Simulation summary

monoclinic In3GaSe3S in Cm, monoclinic by r2SCAN+D3(BJ) → calculated smallest valence-to-conduction band gap at the same k-point 1.004 eV
tetragonal VCrPt6 in P4/mmm, tetragonal, (001)-plane biaxial strain: -1.5% by PBEsol → mean atomic volume 14.2 Å^3/atom
tetragonal Ti5Al11 in P4mm, tetragonal, +2.4% uniaxial strain parallel to [110] by EAM (force field) → mean atomic volume 16.8 Å^3/atom
monoclinic LiFeBr2I2 in C2, monoclinic by PBEsol → net spin moment 0.00 μB per atom
MnFe3Ni12 in P4/mmm by PBEsol → formation enthalpy -0.09 eV atom⁻¹
monoclinic HfPtS4 in C2/m, monoclinic by rev-vdW-DF2 → mean atomic volume 20.6 Å^3/atom
trigonal Mg2CdZnO4 in P3m1, trigonal, (0001)-plane biaxial strain: +2.4% by HISS → calculated band gap Eg 3.04 eV
orthorhombic Ta7W in Cmmm, orthorhombic by PET-MAD-S 1.6 (machine-learned potential) → Hill shear modulus 41.93 GPa, Young's modulus (Voigt–Reuss–Hill average) 114.7 GPa, Poisson's ratio νH in the Hill approximation 0.368, polycrystalline longitudinal sound velocity 3.447 km s⁻¹, aggregate shear-wave velocity VS 1.575 km s⁻¹, Debye temperature from elastic wave velocities 202.4 K
CsKLaBiTe4 in P2/m by AM05 → calculated band gap Eg 1.35 eV
cubic Sr2VGeO6 in Fm-3m, cubic, applied [001]–[110] shear of +2.25% by PBEsol → DOS near EF (about ±0.2 eV) 0.424 states/eV per atom, spin polarisation near the Fermi level 100 %, max. atomic spin moment ms 0.966 Bohr magnetons, E(ε) − E(0) 2.228 meV per atom, shear stress 2.849 GPa
hexagonal GeC in P63/mmc, hexagonal, -3.6% uniaxial strain parallel to [0001] by LDA → E(ε) − E(0) 3.475 meV per atom, σ_uniaxial (tensile > 0) -1.384 GPa
tetragonal SrMg2InGe in I4mm, tetragonal by MS-B86bl (remark: doubtful: it includes the strain energy of another functional's geometry) → formation enthalpy -0.40 eV atom⁻¹
β-B2O3 by PBEsol → calculated smallest valence-to-conduction band gap at the same k-point 8.782 eV
triclinic C10H5ClO3 in P-1, triclinic by HSE06+D3 (remark: doubtful) → orientationally averaged effective hole mass (harmonic average) 6.910 m_e
orthorhombic Pb4GaTaO8 in Cmmm, orthorhombic by PBEsol → orientationally averaged effective hole mass (harmonic average) 0.440 m_e, optical transition energy (median) 5.347 eV
rhombohedral PtAuSn6 in R-3, rhombohedral by PET-OMAD-S (machine-learned potential) → formation enthalpy -0.17 eV atom⁻¹